First-principles data

Formula; Symmetry; Case; Method; Remark; Result
HfPd₄Al₃; R3̄m, #166; Zr dopant on a Hf site, 1 in 4; r2SCAN+rVV10; -; average DOS within approximately ±0.4 eV of the Fermi level 0.440 states/eV per atom
Ta₆Nb₂CN₃; P2/m, #10; Sb dopant on a Nb site, 1 in 4; HSE06 hybrid DFT; -; average DOS within approximately ±0.4 eV of the Fermi level 0.352 states/eV per atom
SrNbO3; R-3c; neutral Nb vacancy, 40-atom cell; DFT (PBEsol); doubtful; average DOS within approximately ±0.4 eV of the Fermi level 0.139 states/eV per atom
YbNiC₂; Amm2, #38; -; DFT (PBEsol); 4f moments left out; "average DOS within approximately ±0.4 eV of the Fermi level 0.169 states/eV per atom; max. atomic spin moment ms 0.000 μ_B"
Ir₄Cu; I4/m, #87; Au dopant on a Cu site, 1 in 8; vdW-DF-cx; -; average DOS within approximately ±0.4 eV of the Fermi level 0.951 states/eV per atom
kotulskite (PdTe); P63/mmc; neutral Te-on-Pd antisite, 32-atom cell; OFR2; -; average DOS within approximately ±0.4 eV of the Fermi level 0.535 states/eV per atom
HfCuGaAl; Pmmm, #47; In dopant on a Ga site, 1 in 8; HISS; -; average DOS within approximately ±0.4 eV of the Fermi level 0.248 states/eV per atom
TiPdGe; P6̄2m, #189; Hf dopant on a Ti site, 16.7% Hf; vdW-DF3-opt1; -; average DOS within approximately ±0.4 eV of the Fermi level 0.591 states/eV per atom
Pt₄SSe₇; P3m1, #156; P dopant on a Se site (site 1 of 7), 1 in 21; HSE06+D3(BJ); -; average DOS within approximately ±0.4 eV of the Fermi level 0.118 states/eV per atom
delta1-MoN; -; Sb dopant on a Mo site, 5.56% Sb; DFT (PBEsol); -; average DOS within approximately ±0.4 eV of the Fermi level 0.528 states/eV per atom
VTa₂NbC₄; R3̄m, #166; Mo dopant on a Nb site, 1 in 4; r2SCAN+rVV10; -; average DOS within approximately ±0.4 eV of the Fermi level 0.367 states/eV per atom
In3AlN2As2; Cm; Ge substituting for In (next to 1 N), 1 in 12; HISS; -; average DOS within approximately ±0.4 eV of the Fermi level 0.062 states/eV per atom
Mn₃Fe₈Si₅; Pm3̄m, #221; Ge dopant on a Si site (site 3 of 3), 10% Ge; r2SCAN meta-GGA; -; "average DOS within approximately ±0.4 eV of the Fermi level 0.539 states/eV per atom; spin polarization P close to the Fermi level 89.68 %; total spin magnetic moment of the cell 18 μ_B; max. atomic spin moment ms 3.015 μ_B"
tetragonal rutile VO₂; -; La dopant on a vanadium site, 1 in 8; DFT-LDA; -; "average DOS within approximately ±0.4 eV of the Fermi level 0.488 states/eV per atom; spin polarization P close to the Fermi level 64.12 %; total spin magnetic moment of the cell 6.048 μ_B; max. atomic spin moment ms 1.619 μ_B"
Pt7Al; Fm-3m; neutral Al vacancy, 32-atom cell; SOGGA; -; average DOS within approximately ±0.4 eV of the Fermi level 0.991 states/eV per atom
YScAuAg; F4̄3m, #216; neutral missing Sc atom, 32-atom cell; r2SCAN+D3(BJ)-ATM; -; average DOS within approximately ±0.4 eV of the Fermi level 0.683 states/eV per atom